When the Hg_Al defect in MnAl (manganese aluminum) [Pm-3m, No. 221] (1/16 substitution) is calculated with WC, the density of states within about 0.4 eV of the Fermi level is 0.965 states/eV per atom, the spin polarisation near the Fermi level is -67.03 %, the net spin moment of the cell is 30.93 μB and the largest spin moment on one atom is 1.971 μB. We ran HSE06 hybrid DFT on the AlBN2 (11-20) surface [R3m, No. 160] (film 7.1 angstroms in thickness) and found that its ionization energy is 5.6 eV. We ran r2SCAN meta-GGA on a neutral O interstitial in HfTi2O6 [Cm] (36-atom cell, from the pure elements) and found that its formation energy is 1.6 eV. When the BaSr (10-10) surface [P-3m1, No. 164] (film 11.0 angstroms in thickness) is calculated with MS0 (remark: doubtful: it includes the strain energy of another functional's geometry), the surface energy is 0.3 J/m2.